DFT results

- HgBeS₂ (P3m1, trigonal): LDA (remark: doubtful) frequency of the lowest Γ-point optical mode (negative values denote imaginary frequencies) 38.12 1/cm
- LiInNCl (R3m, rhombohedral): PET-OMat-S+D3(BJ) (machine-learned potential) frequency of the lowest Γ-point optical mode (negative values denote imaginary frequencies) 38.53 1/cm
- β-tungsten monocarbide, under biaxial strain of -0.5% in the (110) plane: PBEsol frequency of the lowest Γ-point optical mode (negative values denote imaginary frequencies) 420.6 1/cm
- La₂MoO₆ (R3̄, rhombohedral): PBE frequency of the lowest Γ-point optical mode (negative values denote imaginary frequencies) 63.47 1/cm, average high-frequency dielectric constant 4.192, long-wavelength refractive index n∞ averaged over polarisation directions 2.047, birefringence n∥ − n⊥ relative to the optic axis 0.195
- carbon, atomically thin sheet: non-SCC DFTB+LJ (tight binding) frequency of the lowest Γ-point optical mode (negative values denote imaginary frequencies) 836.1 1/cm
- CsCu2Br3 (Cmcm), on the lattice of CsCu2I3: PBEsol frequency of the lowest Γ-point optical mode (negative values denote imaginary frequencies) -47.73 1/cm, average high-frequency dielectric constant 3.432, long-wavelength refractive index n∞ averaged over polarisation directions 1.853
- hexagonal-diamond Ge (P63/mmc), at 1.5 GPa: PBEsol frequency of the lowest Γ-point optical mode (negative values denote imaginary frequencies) 47.35 1/cm
- Bi₂RuFeO₆ (R3, rhombohedral): SevenNet-0 (machine-learned potential) frequency of the lowest Γ-point optical mode (negative values denote imaginary frequencies) 75.67 1/cm
- Heusler LiAg₂In (Fm3̄m, cubic): PBEsol frequency of the lowest Γ-point optical mode (negative values denote imaginary frequencies) 92.54 1/cm
- WHfTe₄, atomically thin sheet, biaxially strained in plane by +1.5%: MACE-MPA-0 (machine-learned potential) frequency of the lowest Γ-point optical mode (negative values denote imaginary frequencies) 51.85 1/cm
- beta-MoSi2 (P6222): PBE frequency of the lowest Γ-point optical mode (negative values denote imaginary frequencies) 190.7 1/cm
- ordered Sn₀.₅Si₀.₅C₄ (Cm, monoclinic): GFN1-xTB (tight binding) frequency of the lowest Γ-point optical mode (negative values denote imaginary frequencies) 160.3 1/cm
- Ga₇AlP₆Sb₂ (Pm, monoclinic): MACE-MPA-0 (machine-learned potential) frequency of the lowest Γ-point optical mode (negative values denote imaginary frequencies) 54.92 1/cm
- ScTlS2 (P63/mmc), -2% biaxial strain in the (10-10) plane: PBEsol frequency of the lowest Γ-point optical mode (negative values denote imaginary frequencies) 38.72 1/cm
- Cu₂InGaO₄ (Pmma, orthorhombic): PBE frequency of the lowest Γ-point optical mode (negative values denote imaginary frequencies) 41.33 1/cm
- ordered NiGe₀.₅Si₀.₅ (P2₁/m, monoclinic): PET-OMat-S (machine-learned potential) frequency of the lowest Γ-point optical mode (negative values denote imaginary frequencies) 120.3 1/cm
- Hf₅SiN₈ (I4̄, tetragonal): PET-MAD-S 1.6 (machine-learned potential) frequency of the lowest Γ-point optical mode (negative values denote imaginary frequencies) -48.81 1/cm
- ordered Si₀.₅Ge₀.₅ (P3m1, trigonal), under biaxial strain of +3% in the (0001) plane: MACE-MPA-0 (machine-learned potential) frequency of the lowest Γ-point optical mode (negative values denote imaginary frequencies) 63.10 1/cm
- thallium bismuth disulfide (R3̄m, rhombohedral): LDA frequency of the lowest Γ-point optical mode (negative values denote imaginary frequencies) 52.07 1/cm
- germanium monoselenide, atomically thin sheet, biaxially strained in plane by -1.5%: PET-OMat-S (machine-learned potential) frequency of the lowest Γ-point optical mode (negative values denote imaginary frequencies) 70.05 1/cm
- Sr₂ScTaO₆ (C2/c, monoclinic), under biaxial strain of +0.5% in the (001) plane: MACE-MPA-0 (machine-learned potential) frequency of the lowest Γ-point optical mode (negative values denote imaginary frequencies) -65.58 1/cm
- ordered Sn₀.₅Ge₀.₅S (Cm, monoclinic): PET-OMat-S (machine-learned potential) frequency of the lowest Γ-point optical mode (negative values denote imaginary frequencies) 74.13 1/cm
- MoCo₂ (Fd3̄m, cubic): PET-OMat-S (machine-learned potential) frequency of the lowest Γ-point optical mode (negative values denote imaginary frequencies) -45.75 1/cm
- ZnNiCo₄S₈ (F4̄3m, cubic): PET-OMat-S (machine-learned potential) frequency of the lowest Γ-point optical mode (negative values denote imaginary frequencies) 108.7 1/cm